At the r²SCAN level, Ca4CuP3 (P63/mmc) shows a mean Bader basin volume (Ca) of 14.6 Å³, a mean Bader basin volume (Cu) of 17.5 Å³ and a mean Bader basin volume (P) of 37.0 Å³.

According to r²SCAN+U+rVV10, monoclinic KTi2Cl7 (P21/m, monoclinic) has a mean Bader basin volume (K) of 23.5 Å³, a mean Bader basin volume (Ti) of 9.5 Å³ and a mean Bader basin volume (Cl) of 29.6 Å³.

According to r²SCAN, Ca<sub>2</sub>Pd<sub>5</sub>Cu<sub>5</sub> (Pmmm) has a mean Bader basin volume (Ca) of 13.2 Å³, a mean Bader basin volume (Pd) of 18.9 Å³ and a mean Bader basin volume (Cu) of 14.7 Å³.

According to r²SCAN+rVV10, Ca[B(OH)4]2 (P-1) has a mean Bader basin volume (Ca) of 11.7 Å³, a mean Bader basin volume (H) of 1.7 Å³, a mean Bader basin volume (B) of 1.2 Å³ and a mean Bader basin volume (O) of 14.2 Å³.

According to r²SCAN, IrPt<sub>2</sub> (I4/mmm) has a mean Bader basin volume (Ir) of 14.5 Å³ and a mean Bader basin volume (Pt) of 15.2 Å³.

At the r²SCAN level, MnPd<sub>3</sub>Au (C2/c) shows a mean Bader basin volume (Mn) of 11.0 Å³, a mean Bader basin volume (Pd) of 16.0 Å³ and a mean Bader basin volume (Au) of 18.1 Å³.

At the r²SCAN level, YRh4Ge2 (Pnma) shows a mean Bader basin volume (Y) of 13.4 Å³, a mean Bader basin volume (Rh) of 17.3 Å³ and a mean Bader basin volume (Ge) of 13.1 Å³.

At the r²SCAN level, Ti<sub>3</sub>RhSi<sub>3</sub> (Cmcm) shows a mean Bader basin volume (Ti) of 10.7 Å³, a mean Bader basin volume (Rh) of 19.9 Å³ and a mean Bader basin volume (Si) of 17.1 Å³.

At the r²SCAN level, CaYbNi<sub>4</sub>Ge<sub>2</sub> (P-6m2) shows a mean Bader basin volume (Ca) of 14.3 Å³, a mean Bader basin volume (Yb) of 16.7 Å³, a mean Bader basin volume (Ni) of 16.2 Å³ and a mean Bader basin volume (Ge) of 20.0 Å³.

At the r²SCAN+rVV10 level, monoclinic K2Sc2US6 (C2/m, monoclinic) shows a mean Bader basin volume (K) of 21.6 Å³, a mean Bader basin volume (Sc) of 10.2 Å³, a mean Bader basin volume (U) of 19.3 Å³ and a mean Bader basin volume (S) of 32.3 Å³.

At the r²SCAN level, Ag<sub>3</sub>Mg<sub>2</sub>F<sub>7</sub> (I4/mmm) shows a mean Bader basin volume (Ag) of 18.6 Å³, a mean Bader basin volume (Mg) of 4.2 Å³ and a mean Bader basin volume (F) of 12.5 Å³.

At the r²SCAN+rVV10 level, C<sub>14</sub>H<sub>19</sub>ClO (P2<sub>1</sub>/m) shows a mean Bader basin volume (C) of 9.3 Å³, a mean Bader basin volume (H) of 6.4 Å³, a mean Bader basin volume (O) of 17.5 Å³ and a mean Bader basin volume (Cl) of 30.2 Å³.